| crystal | symmetry | theory | result |
|---|---|---|---|
| HgCeKCl₆ | P3̄1c | r²SCAN+rVV10 | nearest-neighbour bond length d(Hg–Cl) 2.68 angstrom; nearest-neighbour bond length d(Ce–Cl) 2.77 angstrom; nearest-neighbour bond length d(K–Cl) 3.10 angstrom |
| CeAg₂KCl₈ | P1̄ | r²SCAN+rVV10 | nearest-neighbour bond length d(Ag–Cl) 2.45 angstrom; nearest-neighbour bond length d(Ce–Cl) 2.62 angstrom; nearest-neighbour bond length d(K–Cl) 3.12 angstrom |
| ZrScY₂O | P4/mmm | r2SCAN | nearest-neighbour bond length d(Zr–O) 2.23 angstrom; nearest-neighbour bond length d(Y–O) 2.46 angstrom; nearest-neighbour bond length d(Y–Sc) 3.32 angstrom |
| Rb3CuHg2Cl9 | P-3m1 | r²SCAN+rVV10 | nearest-neighbour bond length d(Cu–Cl) 2.41 angstrom; nearest-neighbour bond length d(Hg–Cl) 2.61 angstrom; nearest-neighbour bond length d(Rb–Cl) 3.59 angstrom |